Computed values

With r²SCAN with HSE06 band edges, we obtain for the Mn(Mg) defect in ordered MgGe0.5Si0.5N2 (space group Pmn2_1, #31) an emission width at 300 K (electron capture at charge +1) of 0.58 eV.
With r²SCAN, we obtain for a dilute V solute in NiSi2 (space group Fm-3m) (remark: it replaces Si) a heat of solution at saturation of 1.02 eV, a change of volume of 0.9 Å³ per solute atom and a solute moment of 1.6 μB.
With DD-RSH-CAM, we obtain for Ni on B's site in h-BN (space group P63/mmc) a transition level above valence band (0/-1) of 2.75 eV, a transition level below conduction band (0/-1) of 3.99 eV, a transition level above valence band (-1/-2) of 6.61 eV and a transition level below conduction band (-1/-2) of 0.12 eV.
Calculations on the P(C)–Al(C) pair in C (space group Fd-3m, #227) with r²SCAN yield a lowest energy found relative to the nearest pair (charge 0, 2.52 Å apart) of -1.90 eV, a lowest energy found relative to the nearest pair (charge 0, 2.95 Å apart) of -1.59 eV and a lowest energy found relative to the nearest pair (charge 0, 3.56 Å apart) of -1.36 eV.
Calculations on a (101) slab of AuI (space group P4_2/ncm, #138) (outermost layer half a layer of Au, subsurface I) with r²SCAN+rVV10 yield a surface energy of 0.29 J/m².
Calculations on a self-trapped electron polaron in orthorhombic AgGaS2 with r²SCAN (remark: no self-trapped carrier was found) yield a trapping energy of 0.00 eV.
With HSE, we obtain for the Y(Ge)–F(O) pair in alpha-quartz GeO2 (remark: Y_Ge can rearrange into a lower defect) a binding energy (positive if they attract) (F_O(+1) + Y_Ge(0) → F_O–Y_Ge(+1)) of 1.44 eV, a binding energy (positive if they attract) (F_O(+1) + Y_Ge(-1) → F_O–Y_Ge(0)) of 1.96 eV and a binding energy (positive if they attract) (F_O(-1) + Y_Ge(-1) → F_O–Y_Ge(-2)) of 0.20 eV.
Calculations on the neutral V(Co) defect in Co2B2O5 (space group P-1, #2) (Wyckoff position 2i (0.23, 0.22, 0.36), Co-rich limit) with r²SCAN+U yield a defect formation energy of 3.94 eV.
Calculations on a (210) slab of ordered Hf0.25Ti0.75C (space group Pm-3m, #221) (outermost layer Ti2C2, subsurface HfTiC2) with r²SCAN yield a work function of 4.09 eV.
With r²SCAN+rVV10, we obtain for a (101) slab of orthorhombic Sb2Se3 (outermost layer Se, subsurface Se) an outer atoms move out from slab middle (Se) of -0.21 Å.
Calculations on Ba2TaO4 (space group I4/mmm, #139) with r²SCAN yield a states at Fermi level with spin-orbit coupling of 0.30 per eV per atom.
Calculations on the (10-12) surface of YScO3 (space group P63/mmc) (ending in half a plane of O over ScO, from the bulk band edges) with HSE yield an electron affinity of 2.06 eV.
Calculations on a random solid solution of InxGa1−xSe (x = 0.104) (space group P-6m2, #187) with r²SCAN+rVV10 yield an energy of formation of -0.67 eV per atom.
Calculations on the Zn(Ga) defect in GaSb (in the growth regime where the defect forms most readily) with r²SCAN+rVV10 with HSE06 band edges yield a formation energy with Fermi level at valence band top (charge 0) of 0.22 eV and a formation energy with Fermi level at valence band top (charge -1) of 0.23 eV.
With r²SCAN, we obtain for the (101) surface of BaMg4Zn (space group Pmma) (ending in half a plane of Mg over Ba) a surface energy of 0.68 J/m².
Calculations on Au diffusing interstitially in SrAu2Ge2 (space group I4/mmm, #139) (path: the easiest) with r²SCAN on a learned potential's paths yield a migration barrier of 0.25 eV.
With HSE, we obtain for Ag migration by the interstitial mechanism in SiC (space group P63mc) (4H, charge +1) a migration barrier (within the (0 0 1) plane) of 0.46 eV.
Calculations on Cr on Mo's site in 2H-MoS2 (space group P63/mmc) with r²SCAN+rVV10 with HSE06 band edges yield a transition level above valence band (0/-1) of 1.10 eV and a transition level below conduction band (0/-1) of 0.38 eV.
Calculations on a (10-11) slab of CoRu3 (space group P-6m2, #187) (outermost layer Ru, subsurface Co) with r²SCAN yield a work function of 4.72 eV.
Calculations on the (011) surface of CaNi2O3(O2) (space group Pmmn) (ending in O over Ni (out of NiO), O and NiO, from the bulk band edges) with r²SCAN yield an electron affinity of 5.18 eV.
With r²SCAN, we obtain for the Hg–W antisite pair in HgWO4 (space group C2/c, #15) (charge: 0) (remark: ends as another defect, in which an exchanged atom lies far from the site that it was given) an energy to exchange two nearby atoms of 3.28 eV.
Calculations on a (11-26) slab of MgTi2(PO4)3 (space group R-3c, #167) (outermost layer O, subsurface O and 4 O) with r²SCAN yield an outer atoms move out from slab middle (O) of -0.49 Å.
Calculations on a (0001) slab of Mg3N2 (space group R-3c, #167) (outermost layer N, subsurface 3 Mg, from the bulk band edges) with r²SCAN yield an electron affinity of 3.55 eV.
Calculations on a (001) slab of La2ZrS5 (space group Pnma, #62) (outermost layer 3 S, subsurface S, Zr, La2S, La2S, Zr, S, 3 S and 2 S) with r²SCAN yield an outer atoms move out from slab middle (S) of 0.06 Å.
With r²SCAN, we obtain for a (210) slab of Mg2Ir5AlB2 (space group P4/mbm, #127) (outermost layer Ir2B2, subsurface Ir) a work function of 5.16 eV.
With HSE, we obtain for a (001) slab of CsUO2(SeO3)Cl (space group P2_1/c, #14) (outermost layer O, subsurface Cs, from the bulk band edges) an ionization potential of 7.36 eV.
Calculations on a (001) slab of Y3VO5(OH)3 (space group P2_1/m, #11) (outermost layer 2 O, subsurface 3 H, from the bulk band edges) with r²SCAN+U yield an ionization potential of 3.79 eV.
Calculations on the Be(Si) defect in alpha-Si3N4 (Wyck. 6c, x/a = 0.09, y/b = 0.83, z/c = 0.29) with r²SCAN with HSE06 band edges (remark: further charges may be stable) yield an emission width at 300 K (electron capture at charge -1) of 0.61 eV.
Calculations on the F(Te) defect in 2H-WTe2 with r²SCAN+rVV10 with HSE06 band edges yield a unpaired electrons (charge +1) of 0.00, a unpaired electrons (charge 0) of 1 and a unpaired electrons (charge -1) of 0.00.
Calculations on Au diffusing interstitially in bixbyite In2O3 (triply positive) with RPA+ on r²SCAN's orbitals (remark: this method missed its lab check) yield a migration barrier (in all three dimensions) of 1.53 eV.
Calculations on the neutral V(As) defect in AsTe (space group Fm-3m, #225) (As-rich chemical potentials) with r²SCAN+rVV10 yield a unrelaxed formation energy of -0.15 eV.
With r²SCAN, we obtain for a (001) slab of BaPd (space group Cmcm, #63) (outermost layer BaPd, subsurface BaPd) a work function of 2.54 eV.